Simulation summary

PtGe$_{2}$ (110)/CdCN$_{2}$ (01$\bar{1}$2) stack
functional: r2SCAN+rVV10
shortest distance across: 2.05 Å
interface dipole: 0.67 eV

Rh in contact with BAs (110)
functional: DFT (r2SCAN)
interface energy: -0.09 J/m²

Pnma K2SO4(100) on R-3m Sb2Te3(0001)
functional: r2SCAN+rVV10
work of separation: 0.16 J/m²
shortest distance across: 3.23 Å
interface dipole: -0.29 eV

Mo$_{2}$C (010) contact on TiO$_{2}$ (101) [P4$_{2}$/mnm]
functional: r2SCAN+rVV10 with HSE06 band edges
remark: this method failed a lab check: a barrier's change between two metals on one substrate
electron barrier: 0.73 eV
hole barrier: 2.64 eV

TbTe (100)/6H SiC (10$\bar{1}$0) stack
functional: r2SCAN+rVV10
shortest distance across: 2.35 Å

S_Ge or S_Si at the Ge/Si$_{0.25}$Ge$_{0.75}$(001) heterointerface, 1.59 × 10¹⁴ atoms per square centimeter
functional: hybrid DFT (HSE06)
remark: the alloy is an ordered stand-in
segregation energy (from the interior of Si0.25Ge0.75): -0.02 eV
segregation energy (from the interior of Ge): -0.17 eV
partition energy (inside Ge less inside Si0.25Ge0.75): 0.16 eV

ML GeSe/TiC (100)
functional: r2SCAN+rVV10
remark: the sheet didn't stay whole
unrelaxed work of separation: 0.847 J/m²
spacing: 2.851 Å
work function of the contact: 4.639 eV
change of vacuum level on adding the sheet: 0.362 eV

AlCr/Al$_{2}$O$_{3}$ gate stack
functional: r2SCAN with HSE06 band edges
remark: a learned potential made the glass; doubtful
hole barrier: 4.695 eV